Calculated properties

wurtzite ZnO(10-10) bearing 11.9 F per nm² after fluorination, surface Zn atom (bonded to 3 F and O, and to O of the adsorbate; 1.3 Å below the adsorbate-free surface's top heavy atom) beside reacted hexafluoroacetylacetone (enol) (split into C5HF6O2 (on Zn) and H (on O)), coverage 0.75 per nm² / HSE06 ΔSCF on r2SCAN+rVV10 geometries (remark: its lab check passed, but had no case like this; the surface is metastable, as it has a lower form; its calibration, in a metal, may not carry over; other products may be lower) / Zn 2p3/2 binding energy (referenced to the vacuum level of the adsorbate-free surface, calibrated to one measured line) 1028.56 eV